DFT results

## Sn-doped t-ZrO2 (P42/nmc, 6.25% Sn on cation sites), epitaxially strained to the (001) plane of the polar phase at -2% biaxial strain, in its own lowest-energy orientation, single Zr30Sn2O64 SQS
r2SCAN+rVV10 results
mean Bader charge on Sn atoms: 2.59 e
mean Bader charge on Zr atoms: 2.69 e
mean Bader charge on O atoms: -1.34 e